Compound	Case	Functional	Remark	Excess-oxygen formation energy at the initially stoichiometric interface (uncorrected, chemical potential set by O$_2$ at 0 K) [eV per O added]
Mo/o-ZrO$_2$/Mo stack in short circuit ((001)-oriented Pca2_1 film, (110)-oriented metal)	8 cation planes thick, bcc Mo strained to fit the film, abrupt single-domain model, polarization counted from cubic fluorite, with 1 O added for each outermost cation at its top interface, polarized toward the top interface	LDA on r2SCAN+rVV10 geometries	not checked against measurements; an energy is sensitive to the k-mesh; includes any change in the interface's reconstruction	-4.49